Relaxed structures from a DFT study of these cases:
- B on Si's site with added H near the interface of SiO2 on Si(001) (model 2)
- B on Si's site near the interface of SiO2 on Si(001) (model 2)

They can include metastable forms and reference structures, such as a clean host or a free molecule. Learned potentials proposed many of the starting structures, and made any amorphous part.

A periodic cell (BH7O84Si166, charge -2), relaxed in r2SCAN:
258
Lattice="12.1738 0 0 0 12.1738 0 0.0833 -0.0539 29.9199" pbc="T T T"
H 12.108 8.177 0.047
Si 9.058 6.935 0.196
Si 7.02 10.737 0.54
Si 4.101 5.245 0.661
O 7.844 7.92 0.654
Si 0.928 0.402 0.818
O 8.601 5.559 0.916
H 3.521 1.225 1.118
Si 10.054 3.002 1.095
O 3.866 6.797 1.05
Si 11.155 7.747 1.086
O 2.04 11.416 1.135
Si 4.906 1.752 1.223
Si 0.018 4.089 1.22
Si 10.903 11.634 1.259
Si 7.314 8.829 1.94
O 2.985 9.098 1.874
Si 6.144 0.045 2.215
Si 8.732 4.587 2.235
Si 1.132 2.328 2.3
Si 4.736 3.756 2.364
Si 3.54 7.648 2.411
Si 9.92 1.142 2.484
Si 12.054 6.064 2.461
Si 10.989 9.646 2.466
Si 2.509 10.56 2.453
Si 6.737 4.267 3.537
Si 5.586 7.996 3.506
Si 7.93 0.651 3.64
Si 9.028 9.179 3.624
Si 4.348 11.491 3.619
Si 2.958 3.003 3.682
Si 1.797 6.676 3.703
Si 10.273 5.456 3.823
Si 0.634 10.218 3.83
Si 11.646 1.806 3.881
Si 6.131 6.122 4.899
Si 3.68 1.161 4.981
Si 7.308 2.469 4.995
Si 4.942 9.711 5.021
Si 8.493 10.984 5.027
Si 2.394 4.839 5.052
Si 9.641 7.344 5.054
Si 0.049 12.101 5.141
Si 10.972 3.652 5.163
Si 1.226 8.429 5.174
Si 4.295 5.475 6.313
Si 1.9 0.56 6.428
Si 5.49 1.819 6.361
Si 9.112 3.027 6.433
Si 7.855 6.697 6.412
Si 11.507 7.885 6.444
Si 3.109 9.091 6.413
Si 6.706 10.355 6.416
Si 10.336 11.531 6.421
Si 0.621 4.272 6.489
Si 4.893 3.655 7.721
Si 6.093 0.002 7.76
Si 9.73 1.187 7.778
Si 1.259 2.403 7.776
Si 8.5 4.866 7.774
Si 12.15 6.087 7.831
Si 3.69 7.268 7.755
Si 7.283 8.525 7.779
Si 10.95 9.721 7.805
Si 2.498 10.92 7.79
Si 7.908 0.586 9.139
Si 11.587 1.782 9.113
Si 3.085 3.034 9.121
Si 6.691 4.247 9.145
Si 1.849 6.707 9.134
Si 9.111 9.111 9.14
Si 0.646 10.327 9.137
Si 10.318 5.46 9.161
Si 5.474 7.908 9.151
Si 4.3 11.556 9.162
Si 3.681 1.209 10.516
Si 7.269 2.392 10.505
Si 10.94 3.596 10.464
Si 2.473 4.867 10.466
Si 6.113 6.097 10.502
Si 9.729 7.311 10.51
Si 1.264 8.527 10.532
Si 4.874 9.728 10.537
Si 8.516 10.936 10.504
Si 0.042 12.15 10.506
Si 9.11 2.976 11.83
Si 0.618 4.232 11.759
Si 11.569 7.931 11.845
Si 10.373 11.522 11.836
Si 1.872 0.577 11.892
Si 5.462 1.819 11.935
Si 4.298 5.482 11.851
Si 7.919 6.731 11.89
Si 3.077 9.122 11.95
Si 6.704 10.336 11.886
Si 8.496 4.826 13.139
Si 12.196 6.06 13.091
Si 9.716 1.135 13.198
Si 1.279 2.462 13.155
Si 4.873 3.691 13.267
Si 3.721 7.266 13.269
Si 7.347 8.579 13.296
Si 11.012 9.754 13.263
Si 2.454 10.943 13.349
Si 6.024 12.115 13.278
Si 11.602 1.803 14.426
Si 10.359 5.41 14.393
Si 1.842 6.517 14.476
Si 7.875 0.514 14.586
Si 2.971 3.274 14.601
Si 6.729 4.307 14.602
Si 5.57 7.848 14.674
Si 9.212 9.197 14.657
Si 0.616 10.328 14.728
Si 4.261 11.514 14.779
B 2.328 4.926 15.604
Si 7.391 2.432 15.841
Si 11.011 3.61 15.765
Si 9.609 7.154 15.76
Si 3.627 1.366 15.908
Si 1.202 8.327 15.905
Si 12.165 0.132 15.971
Si 6.49 6.153 16.061
Si 8.514 10.982 16.131
Si 4.834 9.531 16.152
O 8.119 6.72 16.287
Si 3.823 5.824 16.686
Si 0.762 4.502 16.762
Si 9.362 2.625 17.132
Si 11.604 7.274 17.084
Si 10.116 0.3 17.197
Si 5.529 2.007 17.171
Si 3.174 8.084 17.24
Si 1.793 0.897 17.31
O 0.074 5.832 17.497
H 6.395 5.877 17.513
Si 6.759 9.968 17.517
O 5.302 3.355 18.043
O 5.948 0.864 18.249
H 2.168 11.925 18.18
Si 1.458 3.016 18.404
Si 4.174 4.433 18.527
O 11.38 7.968 18.545
O 9.147 3.387 18.607
O 2.996 8.408 18.867
O 2.889 3.529 19.02
O 9.982 10.137 19.049
Si 6.009 11.612 18.98
Si 10.508 11.643 19.329
O 8.851 7.854 19.406
Si 7.318 8.464 19.358
Si 10.275 8.622 19.489
O 6.244 7.26 19.593
O 4.53 11.311 19.598
O 0.4 2.995 19.66
O 12.068 11.668 19.836
O 4.813 5.052 19.896
Si 8.902 3.216 20.193
O 7.021 11.726 20.255
O 7.908 1.976 20.458
Si 2.905 8.284 20.468
O 9.638 0.015 20.596
Si 5.329 6.388 20.609
H 7.199 9.312 20.566
O 2.339 0.036 20.779
O 10.298 2.905 20.947
O 8.221 4.494 20.938
O 1.409 7.866 20.933
O 10.966 8.712 20.95
Si 3.635 11.235 20.927
Si 8.127 0.464 20.977
Si 11.898 2.797 21.094
O 4.033 7.267 21.056
Si 0.759 12.132 21.13
O 3.158 9.721 21.161
O 0.197 1.366 21.681
Si 12.165 7.93 21.696
O 11.63 6.412 21.819
O 6.221 5.909 21.899
O 0.145 3.893 22.2
O 4.528 11.65 22.211
Si 7.304 4.757 22.254
O 0.642 11.054 22.312
H 7.974 0.362 22.434
O 6.604 3.359 22.727
Si 11.977 5.288 22.906
O 0.11 8.664 23.153
O 8.206 5.216 23.54
Si 12.21 10.235 23.538
Si 4.575 -0.024 23.733
O 4.945 1.541 23.709
O 1.105 5.794 23.707
O 10.692 10.757 23.783
O 10.788 5.236 23.987
Si 6.088 2.609 24.062
O 3.125 11.907 24.414
Si 9.378 4.772 24.57
O 5.684 11.379 24.613
O 9.479 3.158 24.709
O 8.185 10.62 24.757
O 7.275 1.82 24.856
O 5.595 6.334 24.949
O 6.297 8.863 24.946
O 0.937 10.498 24.873
O 5.443 3.723 25.032
O 3.207 5.226 24.992
Si 9.701 11.087 25.013
O 9.626 0.526 25.238
Si 1.621 5.404 25.167
Si 6.704 10.377 25.334
Si 8.787 1.9 25.44
Si 4.716 5.079 25.469
Si 2.365 10.974 25.48
O 0.957 3.974 25.598
Si 6.022 7.585 25.874
O 3.287 9.7 25.873
O 9.165 5.456 26.033
O 1.258 6.615 26.188
O 10.28 10.171 26.215
O 2.905 2.46 26.534
O 7.351 7.24 26.728
O 0.444 1.554 26.812
Si 1.369 2.91 26.756
O 4.824 7.889 26.917
O 2.14 11.751 26.881
O 8.753 2.228 27.022
O 6.656 10.527 26.967
O 4.705 5.127 27.089
H 3.615 2.634 27.162
Si 8.257 6.01 27.254
Si 3.709 8.99 27.274
O 11.998 8.498 27.484
Si 1.071 7.424 27.579
Si 11.108 9.871 27.558
Si 0.89 0.226 27.665
O 7.283 4.795 27.733
O 11.989 11.207 27.833
O 2.403 8.294 27.924
O 5.415 2.898 28.071
O 1.141 3.689 28.137
Si 5.749 4.492 28.131
O 5.496 0.28 28.261
O 4.406 10.042 28.305
Si 5.825 10.852 28.351
O 9.273 0.149 28.495
Si 8.864 1.717 28.535
O 9.135 6.567 28.504
O 0.901 6.271 28.722
O 9.99 9.783 28.752
Si 5.849 1.661 29.043
O 1.26 0.733 29.161
O 7.443 1.815 29.294
Si 1.298 4.782 29.297
O 9.864 2.646 29.399
O 5.473 5.122 29.584
Si 9.383 11.089 29.585
O 2.871 4.726 29.745

A periodic cell (BH7O84Si166, charge -1, net moment 1 μB), relaxed in r2SCAN:
258
Lattice="12.1738 0 0 0 12.1738 0 0.0833 -0.0539 29.9199" pbc="T T T"
H 12.118 8.174 0.051
Si 9.061 6.937 0.194
Si 7.022 10.74 0.539
Si 4.109 5.248 0.662
O 7.848 7.922 0.655
Si 0.931 0.403 0.817
O 8.604 5.562 0.917
H 3.524 1.227 1.119
Si 10.058 3.003 1.092
O 3.876 6.801 1.053
Si 11.158 7.746 1.085
O 2.043 11.417 1.138
Si 4.909 1.755 1.219
Si 0.022 4.09 1.217
Si 10.905 11.636 1.256
Si 7.316 8.832 1.937
O 2.987 9.098 1.88
Si 6.146 0.048 2.212
Si 8.734 4.587 2.231
Si 1.133 2.329 2.298
Si 4.739 3.756 2.365
Si 3.543 7.648 2.413
Si 9.922 1.143 2.483
Si 12.054 6.062 2.461
Si 10.991 9.646 2.463
Si 2.511 10.561 2.454
Si 6.74 4.265 3.535
Si 5.589 7.996 3.507
Si 7.932 0.651 3.638
Si 9.031 9.179 3.622
Si 4.352 11.491 3.616
Si 2.959 3.002 3.679
Si 1.798 6.674 3.701
Si 10.274 5.453 3.823
Si 0.635 10.217 3.829
Si 11.648 1.805 3.879
Si 6.132 6.12 4.896
Si 3.681 1.16 4.977
Si 7.31 2.467 4.993
Si 2.394 4.837 5.049
Si 4.943 9.71 5.019
Si 8.494 10.983 5.023
Si 9.642 7.343 5.052
Si 0.05 12.1 5.138
Si 10.972 3.648 5.163
Si 1.226 8.427 5.171
Si 4.296 5.473 6.309
Si 1.901 0.557 6.423
Si 5.49 1.817 6.357
Si 9.111 3.021 6.433
Si 7.857 6.694 6.409
Si 11.508 7.884 6.442
Si 3.11 9.09 6.41
Si 6.707 10.352 6.414
Si 10.336 11.53 6.417
Si 0.622 4.268 6.486
Si 4.892 3.651 7.716
Si 3.689 7.265 7.749
Si 6.092 -0.002 7.756
Si 9.729 1.181 7.779
Si 1.261 2.398 7.77
Si 8.501 4.862 7.77
Si 12.151 6.084 7.825
Si 7.283 8.521 7.775
Si 10.95 9.722 7.8
Si 2.497 10.918 7.787
Si 7.904 0.576 9.14
Si 11.591 1.775 9.108
Si 3.084 3.029 9.117
Si 6.691 4.24 9.137
Si 1.849 6.704 9.128
Si 5.472 7.906 9.144
Si 9.112 9.109 9.134
Si 0.643 10.328 9.133
Si 10.321 5.454 9.155
Si 4.298 11.555 9.158
Si 3.679 1.206 10.514
Si 7.268 2.387 10.501
Si 10.951 3.591 10.455
Si 2.471 4.862 10.46
Si 6.109 6.091 10.49
Si 9.735 7.307 10.499
Si 1.257 8.524 10.522
Si 4.87 9.724 10.53
Si 8.513 10.925 10.507
Si 0.042 12.148 10.509
Si 9.125 2.957 11.81
Si 0.623 4.228 11.761
Si 4.296 5.475 11.841
Si 11.568 7.925 11.842
Si 10.37 11.515 11.837
Si 1.872 0.581 11.897
Si 5.462 1.812 11.934
Si 7.921 6.721 11.868
Si 3.064 9.127 11.935
Si 6.694 10.33 11.886
Si 8.527 4.817 13.098
Si 12.197 6.057 13.091
Si 9.718 1.129 13.199
Si 1.285 2.468 13.167
Si 3.697 7.263 13.243
Si 4.871 3.686 13.264
Si 7.344 8.556 13.282
Si 11 9.741 13.261
Si 2.443 10.939 13.345
Si 6.023 12.11 13.281
Si 11.604 1.797 14.428
Si 10.364 5.397 14.395
Si 1.835 6.531 14.481
Si 7.877 0.504 14.587
Si 2.983 3.265 14.623
Si 6.779 4.264 14.551
Si 5.538 7.862 14.638
Si 9.197 9.187 14.664
Si 0.598 10.331 14.722
Si 4.25 11.511 14.772
B 2.311 4.929 15.612
Si 11.004 3.595 15.775
Si 9.651 7.152 15.766
Si 3.621 1.348 15.924
Si 7.398 2.416 15.853
Si 6.656 6.193 15.91
Si 1.176 8.34 15.911
Si 12.152 0.123 15.972
Si 4.838 9.534 16.15
Si 8.508 10.976 16.14
O 8.175 6.688 16.375
Si 0.753 4.477 16.791
Si 3.465 5.859 16.955
Si 11.609 7.263 17.115
Si 10.112 0.287 17.21
Si 5.52 2.009 17.172
Si 9.364 2.61 17.155
H 6.003 5.934 17.211
Si 1.782 0.862 17.317
Si 3.129 8.191 17.271
O 0.064 5.812 17.514
Si 6.747 9.98 17.528
O 5.272 3.408 17.969
H 2.163 11.886 18.178
O 5.939 0.905 18.291
Si 1.445 2.962 18.429
O 9.142 3.37 18.625
Si 4.133 4.374 18.614
O 11.35 7.94 18.57
O 2.979 8.538 18.884
O 9.992 10.134 19.05
Si 6.004 11.632 18.994
O 2.889 3.416 19.077
Si 10.515 11.639 19.344
O 8.823 7.876 19.437
Si 7.275 8.437 19.36
O 6.242 7.177 19.509
Si 10.261 8.623 19.516
O 4.531 11.323 19.611
O 0.363 2.965 19.656
O 12.076 11.672 19.838
O 4.807 4.993 19.954
Si 8.895 3.206 20.215
O 7.044 11.706 20.244
O 7.903 1.963 20.477
Si 2.912 8.329 20.485
O 9.645 0.011 20.608
Si 5.335 6.368 20.596
H 7.067 9.248 20.581
O 2.341 0.034 20.785
O 8.211 4.49 20.939
O 1.416 7.908 20.934
Si 8.131 0.45 20.992
O 10.288 2.897 20.973
O 4.041 7.271 20.992
O 10.961 8.715 20.967
Si 3.65 11.256 20.955
Si 11.887 2.786 21.112
Si 0.762 12.126 21.143
O 3.204 9.734 21.219
O 0.196 1.358 21.695
Si 12.172 7.939 21.708
O 11.661 6.412 21.804
O 6.238 5.938 21.888
O 0.155 3.895 22.191
O 4.551 11.703 22.217
Si 7.303 4.768 22.263
O 0.644 11.037 22.31
H 7.969 0.335 22.445
O 6.583 3.382 22.73
Si 11.99 5.291 22.903
O 0.111 8.66 23.167
O 8.21 5.223 23.541
Si 12.211 10.233 23.551
O 4.938 1.568 23.741
O 1.116 5.791 23.706
Si 4.582 0 23.752
O 10.695 10.761 23.784
O 10.789 5.248 23.969
Si 6.092 2.629 24.077
O 3.126 11.907 24.411
Si 9.388 4.78 24.57
O 5.692 11.399 24.622
O 9.495 3.167 24.708
O 7.29 1.834 24.843
O 8.189 10.631 24.761
O 5.587 6.352 24.949
O 6.297 8.878 24.945
O 0.941 10.503 24.879
O 3.212 5.217 24.995
Si 9.706 11.095 25.017
O 5.469 3.745 25.056
O 9.636 0.534 25.235
Si 1.627 5.404 25.17
Si 6.709 10.389 25.34
Si 8.799 1.909 25.438
Si 4.72 5.093 25.48
Si 2.371 10.977 25.485
O 0.954 3.978 25.601
Si 6.027 7.6 25.875
O 3.293 9.704 25.876
O 9.176 5.464 26.032
O 1.266 6.621 26.184
O 10.288 10.177 26.216
O 2.907 2.46 26.521
O 7.362 7.248 26.717
O 0.445 1.556 26.814
Si 1.373 2.91 26.753
O 4.837 7.902 26.927
O 2.146 11.757 26.883
O 8.757 2.234 27.02
O 6.66 10.532 26.972
H 3.618 2.631 27.148
O 4.707 5.146 27.1
Si 8.263 6.019 27.25
Si 3.714 8.997 27.28
O 12.003 8.5 27.485
Si 1.077 7.427 27.578
Si 11.114 9.873 27.56
Si 0.894 0.23 27.667
O 7.287 4.806 27.729
O 11.995 11.208 27.838
O 2.409 8.295 27.926
O 5.42 2.907 28.068
O 1.159 3.686 28.139
Si 5.755 4.501 28.133
O 5.499 0.288 28.261
O 4.405 10.053 28.31
Si 5.825 10.86 28.353
O 9.274 0.151 28.493
Si 8.867 1.72 28.533
O 9.138 6.574 28.503
O 0.906 6.27 28.719
O 9.994 9.785 28.753
Si 5.854 1.67 29.039
O 1.264 0.737 29.163
O 7.447 1.822 29.294
Si 1.306 4.783 29.294
O 9.87 2.645 29.398
O 5.484 5.122 29.591
Si 9.385 11.091 29.581
O 2.876 4.731 29.753

A periodic cell (BH7O84Si166, charge -1, net moment 1 μB), relaxed in r2SCAN:
258
Lattice="12.1738 0 0 0 12.1738 0 0.0833 -0.0539 29.9199" pbc="T T T"
H 12.095 8.17 0.043
Si 9.046 6.934 0.196
Si 7.019 10.742 0.541
O 7.838 7.931 0.646
Si 4.095 5.242 0.654
Si 0.92 0.408 0.821
O 8.573 5.561 0.912
O 3.852 6.793 1.047
H 3.507 1.231 1.096
Si 10.049 3.009 1.088
Si 11.142 7.745 1.084
O 2.03 11.417 1.131
Si 4.895 1.752 1.21
Si 0.012 4.09 1.214
Si 10.897 11.64 1.256
Si 7.306 8.832 1.937
O 2.973 9.095 1.869
Si 6.131 0.047 2.212
Si 8.72 4.587 2.229
Si 1.121 2.33 2.3
Si 4.725 3.753 2.358
Si 3.529 7.646 2.406
Si 2.498 10.558 2.447
Si 9.905 1.149 2.477
Si 12.041 6.062 2.457
Si 10.976 9.648 2.458
Si 6.725 4.264 3.529
Si 5.576 7.995 3.499
Si 7.915 0.655 3.634
Si 9.016 9.179 3.618
Si 4.336 11.491 3.613
Si 2.949 2.998 3.677
Si 1.785 6.671 3.698
Si 10.257 5.458 3.814
Si 0.621 10.216 3.822
Si 11.629 1.81 3.876
Si 6.112 6.118 4.886
Si 3.665 1.158 4.974
Si 7.291 2.471 4.988
Si 2.379 4.833 5.046
Si 9.633 7.345 5.046
Si 4.927 9.706 5.011
Si 8.479 10.986 5.016
Si 0.034 12.101 5.13
Si 10.95 3.656 5.157
Si 1.208 8.425 5.165
Si 4.277 5.474 6.307
Si 1.881 0.558 6.42
Si 5.471 1.82 6.356
Si 9.093 3.029 6.43
Si 7.843 6.691 6.398
Si 11.493 7.882 6.442
Si 3.09 9.088 6.401
Si 6.692 10.348 6.405
Si 10.32 11.534 6.411
Si 0.602 4.264 6.484
Si 6.081 -0.003 7.745
Si 4.863 3.655 7.721
Si 3.665 7.262 7.747
Si 9.721 1.193 7.769
Si 1.236 2.393 7.772
Si 8.484 4.866 7.774
Si 12.135 6.083 7.821
Si 7.269 8.516 7.768
Si 10.931 9.725 7.789
Si 2.469 10.912 7.776
Si 7.901 0.577 9.118
Si 11.572 1.774 9.123
Si 3.053 3.032 9.123
Si 6.664 4.245 9.136
Si 1.824 6.708 9.129
Si 5.45 7.905 9.135
Si 9.101 9.103 9.126
Si 0.613 10.334 9.125
Si 4.277 11.553 9.13
Si 10.312 5.45 9.157
Si 3.653 1.193 10.493
Si 7.261 2.383 10.476
Si 10.939 3.595 10.475
Si 2.432 4.87 10.47
Si 6.074 6.094 10.492
Si 9.726 7.301 10.501
Si 1.214 8.531 10.513
Si 4.856 9.734 10.504
Si 8.512 10.933 10.483
Si 12.189 12.137 10.527
Si 9.105 2.948 11.805
Si 0.598 4.243 11.812
Si 6.688 10.357 11.844
Si 1.857 0.575 11.897
Si 5.45 1.789 11.887
Si 4.248 5.478 11.85
Si 7.9 6.721 11.851
Si 11.55 7.925 11.872
Si 3.022 9.171 11.887
Si 10.347 11.482 11.861
Si 8.486 4.808 13.08
Si 9.694 1.113 13.185
Si 1.277 2.455 13.18
Si 4.856 3.647 13.217
Si 12.124 6.062 13.166
Si 3.641 7.327 13.194
Si 7.346 8.592 13.22
Si 10.961 9.701 13.321
Si 6.019 12.114 13.264
Si 2.418 10.941 13.351
Si 11.587 1.768 14.404
H 2.566 5.122 14.408
Si 6.729 4.252 14.513
Si 10.247 5.41 14.456
Si 1.771 6.704 14.511
Si 5.511 7.954 14.506
Si 7.864 0.504 14.585
Si 3.047 3.131 14.633
Si 9.13 9.134 14.717
Si 0.585 10.319 14.751
Si 4.252 11.506 14.752
B 2.535 4.94 15.643
Si 11.023 3.588 15.723
Si 7.421 2.436 15.832
Si 6.294 6.172 15.793
Si 9.36 7.069 15.885
Si 12.145 0.124 15.976
Si 3.671 1.291 15.989
Si 1.097 8.374 16.071
Si 4.84 9.556 16.111
Si 8.493 10.978 16.142
O 7.815 6.621 16.439
Si 0.806 4.487 16.671
Si 4.016 5.915 16.817
Si 9.394 2.613 17.144
Si 10.105 0.291 17.208
Si 5.594 1.995 17.201
Si 11.446 7.19 17.17
Si 1.778 0.869 17.324
Si 3.197 8.17 17.263
O 0.098 5.8 17.395
Si 6.735 9.973 17.517
O 5.355 3.373 18.035
H 2.137 11.921 18.228
O 6.039 0.893 18.307
Si 1.475 3.01 18.357
O 9.142 3.372 18.606
Si 4.222 4.395 18.588
O 11.187 7.64 18.71
O 3.057 8.45 18.886
O 10.246 10.078 18.887
O 2.909 3.51 18.974
Si 6.039 11.615 19
Si 10.597 11.608 19.303
Si 7.174 8.469 19.391
O 6.257 7.109 19.458
O 0.394 3.078 19.581
O 8.748 8.075 19.641
Si 10.266 8.624 19.573
O 4.557 11.347 19.608
O 12.145 11.734 19.819
O 4.787 4.989 19.983
Si 8.928 3.169 20.198
O 7.083 11.648 20.249
O 7.988 1.888 20.459
Si 2.957 8.313 20.493
Si 5.364 6.355 20.601
H 6.735 9.239 20.577
O 9.683 12.031 20.583
O 2.399 0.06 20.793
O 10.34 2.868 20.915
O 8.238 4.441 20.933
O 1.454 7.892 20.928
Si 8.197 0.374 20.983
Si 11.942 2.855 21.047
O 4.1 7.286 21.03
O 11.031 8.813 20.981
Si 3.687 11.261 20.959
Si 0.817 0.011 21.133
O 3.212 9.742 21.185
O 0.3 1.451 21.634
Si 12.217 7.992 21.72
O 11.64 6.494 21.839
O 6.29 5.927 21.871
O 0.164 3.981 22.119
O 4.589 11.668 22.23
Si 7.336 4.743 22.256
O 0.652 11.128 22.321
H 8.047 0.277 22.437
O 6.601 3.365 22.713
Si 11.993 5.34 22.898
O 0.198 8.727 23.163
O 8.237 5.204 23.531
Si 12.238 10.296 23.553
O 4.958 1.561 23.721
O 1.124 5.82 23.701
Si 4.608 -0.007 23.76
O 10.705 10.772 23.776
O 10.805 5.244 23.971
Si 6.105 2.625 24.068
O 3.15 11.92 24.415
Si 9.405 4.772 24.576
O 5.714 11.402 24.639
O 9.517 3.16 24.71
O 7.306 1.836 24.832
O 8.204 10.624 24.758
O 5.597 6.35 24.934
O 6.31 8.877 24.938
O 0.947 10.571 24.889
O 5.474 3.746 25.033
O 3.221 5.227 24.975
Si 9.719 11.094 25.018
O 9.646 0.533 25.236
Si 1.636 5.413 25.163
Si 6.728 10.382 25.347
Si 8.811 1.907 25.441
Si 4.726 5.093 25.467
Si 2.387 11.007 25.501
O 0.961 3.982 25.575
Si 6.032 7.596 25.865
O 3.287 9.716 25.877
O 9.179 5.46 26.031
O 1.275 6.62 26.187
O 10.306 10.174 26.208
O 2.915 2.506 26.512
Si 1.371 2.924 26.743
O 7.363 7.242 26.709
O 0.455 1.562 26.802
O 4.834 7.902 26.906
O 2.173 11.786 26.899
O 8.758 2.235 27.018
O 6.679 10.52 26.977
O 4.713 5.144 27.084
H 3.609 2.613 27.172
Si 8.262 6.014 27.25
Si 3.718 8.999 27.275
O 12.014 8.504 27.48
Si 1.084 7.429 27.581
Si 11.126 9.878 27.559
Si 0.901 0.243 27.67
O 7.285 4.801 27.724
O 12.011 11.213 27.824
O 2.417 8.296 27.924
O 5.416 2.904 28.061
O 1.128 3.704 28.12
Si 5.751 4.498 28.128
O 5.51 0.287 28.245
O 4.417 10.051 28.302
Si 5.837 10.859 28.355
O 9.267 0.15 28.485
Si 8.865 1.72 28.533
O 9.133 6.571 28.502
O 0.906 6.278 28.722
O 10.002 9.792 28.745
Si 5.852 1.667 29.034
O 1.252 0.755 29.167
O 7.445 1.829 29.289
Si 1.296 4.784 29.291
O 9.873 2.644 29.391
O 5.472 5.124 29.582
Si 9.383 11.093 29.58
O 2.87 4.719 29.731
